At the r2SCAN+U+rVV10 level, MnFe3In2O9 [Cmcm] shows a gain of the lowest order found, collinear or not, over the try's own of 8.4 meV per magnetic atom, a gain of a non-collinear order with the crystal held of 8.8 meV per magnetic atom, an angle between the nearest spins that lie on no one line of 133 °, a gain of a non-collinear order over the lowest collinear one of 7.1 meV per magnetic atom, a gain of a non-coplanar order over the lowest flat or collinear one of 0.0 meV per magnetic atom and a lead of the lowest order, collinear or not, over parallel spins of 192 meV per magnetic atom.

According to r2SCAN+U, FeScO3 [P63/mmc] has a gain of the lowest order found, collinear or not, over the try's own of 15.0 meV per magnetic atom, a gain of a non-collinear order with the crystal held of 19.8 meV per magnetic atom, an angle between the nearest spins that lie on no one line of 120 °, a gain of a non-collinear order over the lowest collinear one of 15.0 meV per magnetic atom, a gain of a non-coplanar order over the lowest flat or collinear one of 0.0 meV per magnetic atom and a lead of the lowest order, collinear or not, over parallel spins of 232 meV per magnetic atom.

At the r²SCAN level, Na3FeSc2Ir2O9 [R3m] shows a gain of the lowest order found, collinear or not, over the try's own of 16.0 meV per magnetic atom, a gain of a non-collinear order with the crystal held of 25.7 meV per magnetic atom, an angle between the nearest spins that lie on no one line of 120 °, a gain of a non-collinear order over the lowest collinear one of 16.0 meV per magnetic atom, a gain of a non-coplanar order over the lowest flat or collinear one of 0.0 meV per magnetic atom and a lead of the lowest order, collinear or not, over parallel spins of 350 meV per magnetic atom.

At the r2SCAN+U level, Na3SrCrW2ReO12 [P1] shows a gain of the lowest order found, collinear or not, over the try's own of 0.0 meV per magnetic atom, a gain of a non-collinear order with the crystal held of 0.0 meV per magnetic atom, a gain of a non-collinear order over the lowest collinear one of 0.0 meV per magnetic atom, a gain of a non-coplanar order over the lowest flat or collinear one of 0.0 meV per magnetic atom, a lead of the lowest order, collinear or not, over parallel spins of 110 meV per magnetic atom and a magnetisation with spins free to turn of 0.00 T.

According to r2SCAN+U, Fe3Mo2O9 [P21] has a gain of the lowest order found, collinear or not, over the try's own of 1.4 meV per magnetic atom, a gain of a non-collinear order with the crystal held of 1.1 meV per magnetic atom, an angle between the nearest spins that lie on no one line of 141 °, a gain of a non-collinear order over the lowest collinear one of 1.4 meV per magnetic atom, a gain of a non-coplanar order over the lowest flat or collinear one of 0.0 meV per magnetic atom and a lead of the lowest order, collinear or not, over parallel spins of 194 meV per magnetic atom.

According to r2SCAN+rVV10, Li3MnBiTe [R-3m] has a gain of the lowest order found, collinear or not, over the try's own of 8.2 meV per magnetic atom, a gain of a non-collinear order with the crystal held of 8.0 meV per magnetic atom, an angle between the nearest spins that lie on no one line of 120 °, a gain of a non-collinear order over the lowest collinear one of 7.7 meV per magnetic atom, a gain of a non-coplanar order over the lowest flat or collinear one of 0.0 meV per magnetic atom and a lead of the lowest order, collinear or not, over parallel spins of 78 meV per magnetic atom.

According to r²SCAN, Fe7Ta3O18 [P312] has a gain of the lowest order found, collinear or not, over the try's own of 10.0 meV per magnetic atom, a gain of a non-collinear order with the crystal held of 13.6 meV per magnetic atom, an angle between the nearest spins that lie on no one line of 133 °, a gain of a non-collinear order over the lowest collinear one of 10.0 meV per magnetic atom, a gain of a non-coplanar order over the lowest flat or collinear one of 0.0 meV per magnetic atom and a lead of the lowest order, collinear or not, over parallel spins of 346 meV per magnetic atom.

According to r2SCAN+U, KSrTiOsO6 [F-43m] has a gain of the lowest order found, collinear or not, over the try's own of 14.2 meV per magnetic atom, a gain of a non-collinear order with the crystal held of 0.0 meV per magnetic atom, a gain of a non-collinear order over the lowest collinear one of 0.0 meV per magnetic atom, a gain of a non-coplanar order over the lowest flat or collinear one of 0.0 meV per magnetic atom, a lead of the lowest order, collinear or not, over parallel spins of 198 meV per magnetic atom and a magnetisation with spins free to turn of 0.00 T.

According to r2SCAN+rVV10, Bi2Fe3O7 [P21] has a gain of the lowest order found, collinear or not, over the try's own of 0.0 meV per magnetic atom, a gain of a non-collinear order with the crystal held of 0.0 meV per magnetic atom, a gain of a non-collinear order over the lowest collinear one of 0.0 meV per magnetic atom, a gain of a non-coplanar order over the lowest flat or collinear one of 0.0 meV per magnetic atom, a lead of the lowest order, collinear or not, over parallel spins of 185 meV per magnetic atom and a magnetisation with spins free to turn of 0.00 T.

At the r2SCAN+U level, CuFeIn2O5 [P-6m2] shows a gain of the lowest order found, collinear or not, over the try's own of 13.2 meV per magnetic atom, a gain of a non-collinear order with the crystal held of 17.3 meV per magnetic atom, an angle between the nearest spins that lie on no one line of 120 °, a gain of a non-collinear order over the lowest collinear one of 13.2 meV per magnetic atom, a gain of a non-coplanar order over the lowest flat or collinear one of 0.0 meV per magnetic atom and a lead of the lowest order, collinear or not, over parallel spins of 207 meV per magnetic atom.

According to r2SCAN+U, Cs5Fe3O6 [P212121] has a gain of the lowest order found, collinear or not, over the try's own of 0.0 meV per magnetic atom, a gain of a non-collinear order with the crystal held of 0.0 meV per magnetic atom, a gain of a non-collinear order over the lowest collinear one of 0.0 meV per magnetic atom, a gain of a non-coplanar order over the lowest flat or collinear one of 0.0 meV per magnetic atom, a lead of the lowest order, collinear or not, over parallel spins of 183 meV per magnetic atom and a magnetisation with spins free to turn of 0.11 T.

At the r2SCAN+U level, Fe2Mo2O9 [Cmc21] shows a gain of the lowest order found, collinear or not, over the try's own of 13.8 meV per magnetic atom, a gain of a non-collinear order with the crystal held of 10.6 meV per magnetic atom, an angle between the nearest spins that lie on no one line of 125 °, a gain of a non-collinear order over the lowest collinear one of 13.8 meV per magnetic atom, a gain of a non-coplanar order over the lowest flat or collinear one of 0.0 meV per magnetic atom and a lead of the lowest order, collinear or not, over parallel spins of 183 meV per magnetic atom.